First-principles data

r2SCAN gives Co2Ru5 (P-3m1) a volume per atom of 12.9 Å3/atom.